[PET-OMAD-S (machine-learned potential)] alpha-Ta2C (P-3m1), neutral C vacancy, under -1.5% of biaxial strain in the (0001) plane, 27-atom cell, C-rich: energy of formation = 2.4 eV
[LDA] ordered Mg0.5Cd0.5SnO3 (R3), neutral Cd on the Mg site (Cd_Mg), 40-atom supercell, referenced to the pure elements (remark: doubtful: it includes the strain energy of another functional's geometry): energy of formation = 3.7 eV
[SevenNet-l3i5 (machine-learned potential)] ordered CdHf0.5Zr0.5O3 (R3), neutral O vacancy (V_O) (4-fold site), 30-atom supercell, referenced to the pure elements: energy of formation = 3.5 eV
[GGA-PBE] ZGP (P-4m2), neutral P on the Zn site (P_Zn), 32-atom supercell, referenced to the pure elements (remark: doubtful: it includes the strain energy of another functional's geometry): energy of formation = 2.9 eV
[MACE-MPA-0 (machine-learned potential)] ordered In2.5Al0.5NSb2 (Pm), neutral N vacancy (V_N) (site 1 of 2), 24-atom supercell, referenced to the pure elements: energy of formation = -0.1 eV
[SevenNet-0 (machine-learned potential)] niobium monocarbide (F-43m), neutral Nb vacancy (V_Nb), 32-atom simulation cell, Nb-rich chemical potentials: energy of formation = 5.0 eV
[GGA-PBEsol] LaIr3Ge2 (P6/mmm), neutral Ge vacancy, 36-atom cell, from the pure elements: energy of formation = 2.5 eV
[LDA] NbWSe2Te2 (P-6m2), neutral Te-on-Se antisite, 24-atom cell, from the pure elements (remark: doubtful: it includes the strain energy of another functional's geometry): energy of formation = 0.4 eV
[LDA] InAlN2 (P3m1), neutral In vacancy (site 1 of 3), 36-atom cell, from the pure elements (remark: doubtful: it includes the strain energy of another functional's geometry): energy of formation = 6.8 eV
[r²SCAN] W4Mo3 (I4/mmm), neutral W vacancy (next to 8 Mo), 35-atom cell, W-rich (remark: doubtful): energy of formation = 3.3 eV
[GGA-PBEsol] MnPtSb (F-43m), neutral Pt vacancy (V_Pt), 24-atom supercell, referenced to the pure elements (remark: doubtful: it includes the strain energy of another functional's geometry): energy of formation = 2.0 eV
[GGA-PBE] RbAuIBr2 (P-1), neutral Br vacancy (4-fold site), 30-atom cell, from the pure elements (remark: doubtful: it includes the strain energy of another functional's geometry): energy of formation = 1.5 eV
[r²SCAN+rVV10] ordered In0.5Ga0.5S0.5Se0.5 (P3m1), neutral In vacancy (V_In) (next to 1 In and 3 S), 48-atom supercell, referenced to the pure elements (remark: doubtful: it includes the strain energy of another functional's geometry): energy of formation = 2.9 eV
[r²SCAN] Y3Au4 (R-3), neutral Y vacancy (V_Y), 28-atom simulation cell, Au-rich chemical potentials: energy of formation = 0.6 eV
[GGA-PBEsol] wurtzite lithium bromide (P6_3mc), neutral Br vacancy (V_Br), 36-atom simulation cell, Li-rich chemical potentials: energy of formation = 0.9 eV
[GGA-PBEsol] YNbO4 (P2/c), neutral Y-on-Nb antisite, 24-atom cell, from the pure elements: energy of formation = 3.8 eV
[SevenNet-l3i5 (machine-learned potential)] RuIrO4 (Cmmm), neutral Ir vacancy (V_Ir), -1.5% biaxial strain in the (100) plane ({110} in the parent tetragonal cell), 24-atom supercell, referenced to the pure elements: energy of formation = 2.4 eV
[vdW-DF-cx] Sb2STe2 (R3m), neutral Te vacancy (V_Te) (3-fold site), 35-atom supercell, referenced to the pure elements (remark: doubtful: it includes the strain energy of another functional's geometry): energy of formation = 1.6 eV
[GGA-PBE] Mn2ZnTe3 (P-3m1), neutral Zn-on-Te antisite (next to 6 Mn), 24-atom cell, from the pure elements (remark: doubtful: it includes the strain energy of another functional's geometry): energy of formation = 1.2 eV
[GGA-PBE] ordered Zr0.25Ti0.75Si2 (C222), neutral Ti vacancy (V_Ti) (site 1 of 2), 24-atom supercell, referenced to the pure elements: energy of formation = 4.0 eV
[PET-OMAD-S (machine-learned potential)] PdZnAl4 (R-3m), neutral Zn on the Pd site (Zn_Pd), 24-atom supercell, referenced to the pure elements: energy of formation = 1.9 eV
[rSCAN] ZnMgSeTe (P3m1), neutral Te vacancy, 36-atom cell, from the pure elements (remark: doubtful: it includes the strain energy of another functional's geometry): energy of formation = 3.2 eV
[GGA-PBE] GeSi3C3Sn (Pmm2), neutral C vacancy (V_C) (3-fold site), 32-atom supercell, referenced to the pure elements: energy of formation = 1.7 eV
[LDA] BP (I-4m2), neutral P-on-B antisite, under +1.6% of biaxial strain in the (001) plane, 32-atom cell, P-rich (remark: doubtful: it includes the strain energy of another functional's geometry): energy of formation = 2.0 eV
[vdW-DF2] HfWO5 (Pmma), neutral Hf on the W site (Hf_W), 28-atom supercell, referenced to the pure elements (remark: doubtful: it includes the strain energy of another functional's geometry): energy of formation = -0.1 eV
[r²SCAN] RuCoNi2Si8 (P4/mmm), neutral Si self-interstitial (Si_i), 24-atom supercell, referenced to the pure elements (remark: doubtful: it includes the strain energy of another functional's geometry): energy of formation = 2.3 eV
[PET-OMat-S (machine-learned potential)] Hf2PtNiGe2 (P-4m2), neutral Pt on the Hf site (Pt_Hf), 24-atom supercell, referenced to the pure elements: energy of formation = 3.1 eV
[LDA] zirconium monocarbide (R3m), neutral Zr vacancy (V_Zr) (site 2 of 2), 28-atom simulation cell, C-rich chemical potentials (remark: doubtful: it includes the strain energy of another functional's geometry): energy of formation = 5.6 eV
[GGA-PBE] ordered Si0.5Sn0.25Ge0.25 (P-4m2), neutral Ge vacancy (V_Ge), 32-atom supercell, referenced to the pure elements (remark: doubtful): energy of formation = 3.3 eV
[GGA-PBEsol] K3TaNb2O9 (Amm2), neutral H interstitial, 30-atom cell, from the pure elements: energy of formation = 0.4 eV
[GGA-PBE] ordered W0.5Mo0.5SSe (P-6m2), neutral Se on the S site (Se_S), 24-atom supercell, referenced to the pure elements (remark: doubtful: it includes the strain energy of another functional's geometry): energy of formation = 0.4 eV
[MACE-MPA-0 (machine-learned potential)] SnSiO4 (P-421m), neutral Sn vacancy, 24-atom cell, from the pure elements: energy of formation = 9.9 eV